r2SCAN+rVV10 gives Sn12BaTe13 (space group R-3) an energy of formation of -0.40 eV per atom. DFT-HSE06 predicts that Ge3B7As3N7 (space group P-3) has a computed least direct gap of 2.02 eV and a computed band gap with spin-orbit coupling of 1.69 eV. DFT-HSE06 gives Sr3As8Te3 (space group Pmn21) a computed band gap of 0.81 eV. r2SCAN+U, at the ground state's structure gives AlLaSr2O5 (space group Ima2) (site: Sr2) an estimated depth of Ce³⁺'s 5d level below the conduction band of 0.90 eV.